First-principles data

crystal  space group  functional  lightness (L*)  CIELAB a*  b* coordinate in CIELAB colour space  CIE 1976 a,b chroma
TbScGe  I4/mmm  r2SCAN meta-GGA  76  0.00  6  6
IrMgLa  Pnma  r2SCAN meta-GGA  77  -2  0.00  2
In2Zn17  R-3m  r2SCAN meta-GGA  95  0.00  0.00  1
Al2Ag4MgY  R-3m  r2SCAN meta-GGA  77  10  2  10